- C14Fe6La7Li [Amm2], double counting: fixed, bands: r2scan, kelvin: 600: r2SCAN+DMFT at 600 K with a fixed double counting, paramagnetic gap in the paramagnetic DMFT spectral function 0.0 eV, DMFT long-time local moment along one axis in the paramagnetic state, maximum over sites 0.58 Bohr magnetons, largest unscreened (instantaneous) local moment along one axis within DMFT 1.85 Bohr magnetons
- Cu4MgO8Rh3 [R-3m], double counting: following, bands: pbesol, kelvin: 600: PBEsol+DMFT at 600 K, paramagnetic gap in the paramagnetic DMFT spectral function 0.0 eV, DMFT mass enhancement 1.01, linear specific-heat coefficient γ (DMFT, per f.u.) 32.0 mJ/(mol K²), DMFT long-time local moment along one axis in the paramagnetic state, maximum over sites 0.00 Bohr magnetons, largest unscreened (instantaneous) local moment along one axis within DMFT 1.03 Bohr magnetons